Computed values

According to DFT (LDA), GaBNAs (No. 187) (biaxially strained by +0.5% in the (0001) plane) has an E(ε) − E(0) of 1.279 meV/atom and an average of the two in-plane principal stresses (tension taken as positive) of 2.618 GPa.

At the MEAM (force field) level, Ti3Pt4 (No. 139) (uniaxial strain ε = +0.8% along [100]) shows an E(ε) − E(0) of 0.128 meV/atom and a uniaxial stress (+ tensile, − compressive) of 0.326 GPa.

At the TPSS level, Al2NP (No. 31) (biaxially strained by -1.5% in the (001) plane) shows an E(ε) − E(0) of 6.331 meV/atom and an average of the two in-plane principal stresses (tension taken as positive) of -4.653 GPa.

According to DFT-PBEsol, PbNb2O6 (No. 12) (biaxially strained by +3% in the (001) plane) has an E(ε) − E(0) of 15.49 meV/atom and an average of the two in-plane principal stresses (tension taken as positive) of 5.537 GPa.